Simulation summary

Within r²SCAN+rVV10, the (100) face of CrRbCl3 in No. 15 (12.0 Å thick layer) (remark: not the ground state) is found to have a surface energy per unit area of 0.21 J m-2. Within optB88-vdW, the (110) surface of YScRuAg in P4mm (4.7 Å film) is found to have an electron work function of 3.06 eV.